DFT results

Calculations on p-type conduction in LiAuF6 (lithium hexafluoroaurate) (R-3, no. 148) with r²SCAN with spin–orbit coupling (remark: The holes are so heavy that they may hop rather than move in bands, which the calculation assumes) yield a highest power factor over relaxation time (300 K) of 14 ×10¹⁰ W/(m K² s), a highest power factor over relaxation time (600 K) of 13 ×10¹⁰ W/(m K² s) and a highest power factor over relaxation time (900 K) of 11 ×10¹⁰ W/(m K² s).

With DFT (r2SCAN), we obtain for HoNiAl (P-62m, no. 189) an electron phonon coupling lambda of 0.57, a three lowest branches share of lambda of 26 %, a superconducting temperature without 4f moments of 1.8 K, a superconducting temperature anisotropic without 4f moments of 2.0 K, a superconducting temperature by McMillan's formula without 4f moments of 2.1 K and a superconducting temperature by Allen and Dynes formula without 4f moments of 2.2 K.

With r²SCAN with spin–orbit coupling, we obtain for mobile electrons in ZrSnO4 (Cmmm, no. 65) a Seebeck coefficient at 600 K (doping 1e+18 per cm³) of -470 μV/K, a Seebeck coefficient at 600 K (doping 1e+19 per cm³) of -275 μV/K and a Seebeck coefficient at 600 K (doping 1e+20 per cm³) of -109 μV/K.

Calculations on mobile electrons in SnO (stannous oxide) (Pbcm, no. 57) with r²SCAN with spin–orbit coupling yield a Seebeck coefficient at 900 K (doping 1e+18 per cm³) of -670 μV/K, a Seebeck coefficient at 900 K (doping 1e+19 per cm³) of -472 μV/K, a Seebeck coefficient at 900 K (doping 1e+20 per cm³) of -279 μV/K and a Seebeck coefficient at 900 K (doping 1e+21 per cm³) of -113 μV/K.

Calculations on Ba2FeNbO6 (BFN) (P6_3/mmc, no. 194) (at a temperature of 600 K) with r²SCAN+U yield a lattice thermal conductivity of 1.9 W/(m K), an isotopically pure lattice thermal conductivity of 1.9 W/(m K), a lattice thermal conductivity in 100 nm grains of 1.7 W/(m K), a lattice thermal diffusivity of 0.67 mm²/s, an isochoric heat capacity of 2.85 MJ/(m³ K) and a heat capacity weighted anharmonic linewidth percent of frequency of 6.8.

Calculations on CuTi2O5 (C2/c, no. 15) with DFT (r2SCAN) yield a net magnetic moment of 0.00 μB/atom.

With DFT (r2SCAN), we obtain for BiRhO3 (R3c, no. 161) (at a temperature of 600 K) a lattice thermal conductivity (a) of 4.6 W/(m K), a lattice thermal conductivity (b) of 4.6 W/(m K) and a lattice thermal conductivity (c) of 4.8 W/(m K).

Calculations on SrNi12B6 (R-3m, no. 166) with DFT (r2SCAN) yield a mean on site force constant (Sr) of 90 N/m, a mean on site force constant (Ni) of 196 N/m and a mean on site force constant (B) of 166 N/m.

With DFT (r2SCAN), we obtain for AgCuHgGeS4 (I-4) (at 300 K) a cubic forces at classical thermal displacements percent of harmonic of 23, a four phonon percent of heat carrying phonons scattering of 31 and a tunnelling percent of conductivity of 14.

Calculations on InAsS3 (Pnma) with r²SCAN+rVV10 yield a rms displacement at 298 K (In, a) of 0.118 Å, a rms displacement at 298 K (In, b) of 0.095 Å, a rms displacement at 298 K (In, c) of 0.146 Å, a rms displacement at 298 K (As, a) of 0.130 Å, a rms displacement at 298 K (As, b) of 0.107 Å and a rms displacement at 298 K (As, c) of 0.161 Å.

With HSE06 with spin–orbit coupling, we obtain for p-type conduction in C10H18O4Pb (P-1, no. 2) a highest power factor over relaxation time (300 K) of 6.8 ×10¹⁰ W/(m K² s), a highest power factor over relaxation time (600 K) of 9.4 ×10¹⁰ W/(m K² s) and a highest power factor over relaxation time (900 K) of 9.7 ×10¹⁰ W/(m K² s).

With DFT (r2SCAN), we obtain for Ruddlesden-Popper strontium orthotitanate (I4/mmm, no. 139) (at a temperature of 300 K) a frequency below which heat is carried (50%) of 99 cm-1 and a frequency below which heat is carried (90%) of 356 cm-1.